[HSE] monoclinic hafnium(IV) oxide, complex of a N dopant on an O site and an Y dopant on a Hf site (NO–YHf), charge +3, spin 1/2, on the O site with 3 Hf at a mean 2.08 Å, about C1 symmetry, nucleus: O with 1 N at 1.36 Å and 3 Hf at 2.26 to 2.36 Å, 1.36 Å from the atom with the most spin: isotropic ¹⁷O HFCC = -13.7 MHz, ¹⁷O dipolar hyperfine coupling T (A∥ = a_iso + 2T) = -21.9 MHz, ¹⁷O quadrupole coupling constant = -12.3 MHz, EFG asymmetry parameter η = 0.41, ∫(ρ↑ − ρ↓) dV over the atom's Voronoi cell = 0.112 electrons, s-orbital spin population in the atom's PAW sphere = 0.002 electrons